Computed values

With BEEF-vdW, on RPBE's structures, we obtain for EuGe2-type CaSi2(01-11) surface [P-3m1] a H adsorption energy (BEEF-vdW) of -0.35 eV, a ΔE_CO* (BEEF-vdW) of -0.47 eV and a ΔE_H* − ΔE_CO* (BEEF-vdW) of 0.12 eV.
With BEEF-vdW, on RPBE's structures, we obtain for C15 Co2Zr(100) surface [Fd-3m] a H adsorption energy (BEEF-vdW) of -0.68 eV, a S adsorption energy (BEEF-vdW) of -3.12 eV and an E_ads(H) − E_ads(S) (BEEF-vdW) of 2.44 eV.
With BEEF-vdW, on RPBE's structures, we obtain for Ag2Ga(11-21) surface [P-62m] (slab: large) a H adsorption energy (BEEF-vdW) of 0.491 eV, a ΔE_CO* (BEEF-vdW) of -0.05 eV and a ΔE_H* − ΔE_CO* (BEEF-vdW) of 0.54 eV.
Calculations on Hf5N4(001) surface [I4/m] with BEEF-vdW, on RPBE's structures yield a H adsorption energy (BEEF-vdW) of -0.44 eV.